Nb3VRh4In2 (Amm2, orthorhombic) was studied in PET-MAD-S 1.6 (machine-learned potential), where its G_H equals 42.33 GPa, its Hill Young's modulus E_H equals 117.2 GPa, its highest Gamma-point phonon wavenumber of the calculated cell equals 240.3 1/cm, its mixing energy relative to V2Rh2In and Nb2Rh2In in the I4/mmm structure equals 23.91 meV atom⁻¹, its VRH Poisson's ratio equals 0.384 and its longitudinal sound velocity v_l (polycrystalline) equals 4.772 km/s.
Within r2SCAN meta-GGA, a neutral missing Zn atom in Rb2Zn2OS2 (C2/m, monoclinic) (28-atom cell) is found to have a largest host-atom relaxation distance of 0.288 angstrom.
the (100) CuIn2PSe2 surface (I-4m2, tetragonal) (6.2 Å film) was studied in r2SCAN meta-GGA, where its calculated bandgap energy equals 0.00 eV.
Within PBEsol+DMFT, a neutral missing Cr atom (site 3 of 5) in Ta2NbCr5N4 (P4mm, tetragonal) (48-atom cell) is found to have a long-time d-shell moment in the paramagnet (maximum over sites) of 2.727 μB and a maximum instantaneous local moment of a d shell of 3.090 μB.
Within DFT-LDA, a neutral Ta-on-W antisite defect (next to 8 W) in TaW8 (I4/mmm, tetragonal) (27-atom cell, Ta-rich) (remark: doubtful: it includes the strain energy of another functional's geometry) is found to have a defect formation energy of -0.53 eV.
Within HSE06 hybrid DFT, In substituting for Hg in Cu2HgGeS3Se (Cm) (1 in 4) is found to have a calculated largest E_g near the Fermi energy of 0.718 eV and a calculated occupied-unoccupied gap of 0.000 eV.
Within DFT (PBEsol), a neutral missing Sn atom (site 2 of 2) in HfSnO4 (Pmmm, orthorhombic) (24-atom cell) is found to have a mean outward relaxation of the nearest neighbours around the defect of 0.123 angstrom and a largest host-atom relaxation distance of 0.146 angstrom.
Within HSE06 hybrid DFT, Bi replacing Ge in GeSi4C4Sn (Cm, monoclinic) (1 in 5) is found to have a DOS near E_F (about ±0.4 eV) of 0.095 states/eV per atom.